{"compound": "SrCaCo4C4", "space_group": "I422", "method": "DFT (PBEsol)", "density of states within about 0.2 eV of the Fermi level [states/eV per atom]": 0.549}
{"compound": "famatinite (Cu₃SbS₄)", "system": "ε = +1% along [001], all other strain components zero", "method": "DFT (PBEsol)", "density of states within about 0.2 eV of the Fermi level [states/eV per atom]": 0.262, "energy relative to the unstrained cell [meV/atom]": 0.508, "uniaxial stress, positive in tension [GPa]": 1.012}
{"compound": "UNI", "system": "2D form", "method": "r2SCAN meta-GGA", "remark": "doubtful", "density of states within about 0.2 eV of the Fermi level [states/eV per atom]": 0.574, "spin polarisation near the Fermi level [%]": 100}
{"compound": "TaPtBr₆", "space_group": "C2/m, No. 12", "method": "BEEF-vdW", "density of states within about 0.2 eV of the Fermi level [states/eV per atom]": 0.428}